Simulation summary

an O vacancy near the interface of amorphous ZrO2 on amorphous SiO2, 1.2 Å into the amorphous ZrO2 from interface 1 by hybrid DFT (HSE06) (remark: one site in one model; a metastable level; this method missed its lab check) → transition level above valence band of amorphous ZrO2 (+1/0) 3.74 eV
Si(001)-(2×1) surface terminated with hydrogen except at the reaction site, band of the symmetric Si-H stretch of SiH3 bonded to Ge (one mode per cell) at the reacting site after the step SiH3CH3(g) → SiH3* + CH3* (at the two atoms of one dimer (bare Si and bare Ge)), cell covering 2.4 square nanometres by rev-vdW-DF2 (remark: the product may have lower forms) → mean length of the stretching bonds 1.497 Å
α-cristobalite SiO2(101) with 4.9 single silanols per nm², C atom (in C4H10AlO3; bonded to 3 H and C; one of 2 alike) of the adsorbed product of the step O-AlEt2* + O3 → O-AlEt(OOOEt)* (earlier: AlEt3 monomer binds at O-H and loses Et as C2H6), coverage 0.61 per nm² by r2SCAN+rVV10 (remark: the product may have lower forms) → shortest bond length C-H 1.09 Å, longest bond length C-H 1.10 Å, bond length C-C 1.54 Å, height above the adsorbate-free surface's top heavy atom 2.9 Å
non-crystalline In–Ga–Zn oxide with [In]:[Ga]:[Zn] = 2:1:2, O atom (bonded to 2 In, 1 Ga and 1 Zn; 2.75 Å from the defect) at an O vacancy holding one H (charge +1; as H on metal; the missing O was bonded to 1 In, 1 Ga and 1 Zn; nearest metals Ga at 1.7 Å, In at 2.3 Å, Zn at 2.4 Å, In at 3.3 Å and Zn at 3.3 Å) by LAK on r2SCAN geometries (remark: such values missed their lab check; a learned potential made the glass) → quadrupole coupling C_Q of ¹⁷O 4.31 MHz
wurtzite AlN, complex formed by a N-site vacancy and Ga replacing Al (V_N–Ga_Al), charge -2, spin 1/2, about Cs symmetry, nucleus: Al with 4 N at 1.86 to 1.90 Å, 5.25 Å from the atom with the most spin, mean of 2 alike by PBEsol on HSE06 geometries → quadrupole coupling eQVzz/h of ²⁷Al -2.81 MHz, net spin on the atom (in its Voronoi cell) 0.011 electrons
metathesis reaction AlH(CH₃)₂ + SiCl(CH₃)₃ → AlH(CH₃)Cl + Si(CH₃)₄ in the gas phase by transition-state theory with Eckart tunneling on PBE0-D3(BJ)//ωB97X-D3(BJ) (remark: not checked against measurements) → log10 of the rate constant in cm³ molecule⁻¹ s⁻¹ (100 °C, high-pressure limit) -27.0, log10 of the rate constant in cm³ molecule⁻¹ s⁻¹ (200 °C, high-pressure limit) -24.6, log10 of the rate constant in cm³ molecule⁻¹ s⁻¹ (300 °C, high-pressure limit) -22.9, log10 of the rate constant in cm³ molecule⁻¹ s⁻¹ (400 °C, high-pressure limit) -21.8
cubic AlAs, complex formed by a H interstitial defect and an Al-site vacancy (Hᵢ–V_Al), charge -2, C3v symmetry, local vibrational mode: the highest of 2, mainly a stretch of As-H by RPBE at r2SCAN's lattice → harmonic wavenumber (64-site cell, one k-point) 2081 cm-1
Cd1 Mg3 Te4 [P4̄3m], Ru replacing Cd (Ru_Cd), chemically ordered alloy by r2SCAN+rVV10 with HSE06 band edges → highest stable charge 2 e, lowest stable charge -1 e
wurtzite GaN, complex formed by Zn replacing Ga and Fe replacing Ga (Zn_Ga–Fe_Ga), total magnetic moment 4 μB for q = 0 and 5 μB for q = -1, metastable configuration at q = 0 by DD-r2SCAN (remark: such barriers missed their lab check, and real ones can be far lower) → classical capture barrier from the configuration-coordinate curves (electron capture at charge 0) 2.43 eV, Marcus capture barrier (hole capture at charge -1) 0.11 eV
a-InZnO (In:Zn = 1:2), Zn atom (bonded to 4 O at 1.96 to 2.04 Å) (the lower in coupling of 2 such), no defects, quench #4 by LAK on r2SCAN geometries (remark: such values missed their lab check; a learned potential made the glass) → quadrupole coupling C_Q of ⁶⁷Zn 15.2 MHz
HfF4(100), reaction Hf(OH)2* + 2 F* → Hf vacancy + HfF2(OH)2(g) at a top Hf atom (originally bonded to 6 F), 1.52 nm² cell by rev-vdW-DF2//r2SCAN+rVV10 (remark: not checked against measurements) → desorption energy of the etch product 3.24 eV
Si2 W1 [I4/mmm], H interstitial migration, highest saddle point for diffusion in the (001) plane, H coordinated by 2 Si and 1 W by DFT (r2SCAN) → shortest H-Si distance 1.62 Å, shortest H-W distance 1.71 Å, distance of H from the nearest ideal Si site 1.41 Å, length of H's hop 2.27 Å